rhombohedral Lu2TeH4 in #166 was studied in ωB97X, where its mean atomic volume equals 13.0 Å3/atom.
Within DFT-HSE06, tetragonal ordered AuIn0.5Al0.5Se2 in #82 (using the Ag2InAlSe4 cell parameters) is found to have a theoretical Eg of 0.45 eV.
Na2YAsO4 in P2/m was studied in DFT-r2SCAN, where its average distance from the As site to its 6 nearest neighbors equals 2.225 Å.
orthorhombic ordered Ga0.75Al0.25P0.25As0.75 in #25 (+1.5% [010] uniaxial strain) was studied in DFT (LDA), where its theoretical minimum direct band gap equals 0.864 eV.
Within optPBE-vdW, monoclinic ordered Pd2In0.5Ga0.5Al2 in #12 is found to have a density of states within about 0.4 eV of the Fermi energy of 0.276 states/eV per atom and a ΔE_mix vs. P-3m1 Pd2GaAl2 and P-3m1 Pd2InAl2 of 3.219 meV per atom.
hexagonal HfTi2 intermetallic in #187 was studied in AM05, where its mean atomic volume equals 18.1 Å3/atom.
Within DFT (LDA), tetragonal CaCu2Sn intermetallic in #123 is found to have a mean atomic volume of 17.8 Å3/atom.
trigonal Hf2MoSiC4 in #156 (+2.25% [1-100] uniaxial strain) was studied in AM05 (remark: doubtful: the cells may differ in a second way, such as a distortion that only some of them made, so their differences needn't come from the stated change), where its E_strain equals 3.714 meV per atom.